| Crystal | Symmetry | Case | Theory | Remark | Result |
|---|---|---|---|---|---|
| MnAl₂Ge | - | film, in (001) orientation,, film thickness ~8 Å, plane indexed on the ordered lattice, In replacing the outermost Al atoms | BEEF-vdW | - | total magnetic moment per atom 0.6 μ_B/atom |
| Cu2HgGeSe2Te2 | C2 | Cl substituting for Te, 1 in 8 | GGA-PBEsol | - | DOS within ~0.4 eV of EF 0.293 states/eV per atom |
| ScGaN2 | R-3m | (10-10) surface, 5.4 Å film | r²SCAN | - | theoretical energy band gap 1.2 eV |
| YSc₄Pd₅ | P4/mmm | (110) facet, thickness t = 9.4 Å | GGA-PBEsol | - | γ_surf 1.2 J m⁻² |
| Na₂Sc₂Ti₃SnO₁₂ | R3 | - | GGA-PBEsol | - | average volume per atom 11 Å³/atom |
| Ni2GaGe2 | Pmmn | (100) surface, 8.0 Å film | GGA-PBEsol | - | γ_surf 1.0 J m⁻² |
| CoCuAl | F4̄3m | Zn replacing Cu (Zn_Cu), substitution level 1/8 | r²SCAN | doubtful | energy of substitution -1.6 eV |
| CuCoS₂ | - | film, in (112̄0) orientation,, thickness ≈ 12 Å, indices referred to the ordered cell | HSE | - | theoretical energy band gap 1.4 eV |
| Cu₂Ti₃O₈ | C2/m | - | WC | not the ground state; doubtful: the run may have ended in a false, metastable or unconverged electronic or spin state | largest on-site spin moment 0.021 μ_B |
| Sc₂HfB₆ | P6/mmm | - | r²SCAN | - | DOS within ~0.2 eV of EF 0.234 states/eV per atom |
| 2H-CuAlO₂ | - | - | r²SCAN | - | theoretical energy band gap 2.3 eV |
| Ag₂ZnF₅ | Cmcm | (010) facet, thickness t = 10.8 Å | GGA-PBEsol | - | electron work function 7.1 eV |
| Mo2STe3 | Pmn21 | sheet, 1 layer | rev-vdW-DF2 | - | ΔEf -0.3 eV/atom |
| AgAu₃O₆ | P1 | - | SevenNet-l3i5 (machine-learned potential) | - | compression modulus 66 GPa |
| TaRh₂Ga | P4/mmm | (110) facet, thickness t = 6.1 Å | vdW-DF2 | - | electron work function 4.8 eV |
| WMo₃S₇Te | Pm | neutral S vacancy (V_S) (site 7 of 7), supercell size: 24 atoms, reference: pure elements | r2SCAN+D3(BJ) | - | E_form 3.5 eV |
| Tl₂HgSe₂ | Pbam | (010) facet, thickness t = 22.8 Å | HISS | - | EA 4.4 eV |
| HgGe₂S₂ | R3̄m | Se replacing S (Se_S), substitution level 1/14 | HSE | - | theoretical largest Eg near the Fermi energy 0.612 eV; theoretical highest occupied to lowest unoccupied eigenvalue gap 0.612 eV |
| BiS₂ | C2/m | - | HSE06+D3 | - | density 6.269 g cm⁻³; mean nearest-neighbour distance 2.408 Å; a 15.76 Å; cell parameter along the b axis 4.015 Å; unit cell dimension c 11.50 Å; interaxial angle β in the conventional cell 127.3 ° |
| YCuIn | P-62m | (10-10) surface, 6.4 Å film | r²SCAN | - | mean nearest-neighbour distance 2.778 Å; height difference between the highest and lowest nuclei in the film 4.904 Å; shortest interatomic distance 2.709 Å |
| Cs₂RbGaF₆ | Fm3̄m | neutral Rb vacancy (V_Rb), supercell size: 40 atoms, reference: pure elements | SevenNet-0 (machine-learned potential) | - | E_form 4.0 eV |
| WCoPt | Imm2 | (010) facet, thickness t = 9.2 Å | HSE | doubtful | electron work function 4.9 eV |
| InGa4P2Sb3 | R3m | (11-20) surface, 4.2 Å film | LDA | - | EA 4.0 eV |
| MgHf₃N₄ | Pm3̄m | neutral Mg vacancy (V_Mg), supercell size: 32 atoms, reference: pure elements | MACE-MPA-0 (machine-learned potential) | - | E_form 1.4 eV |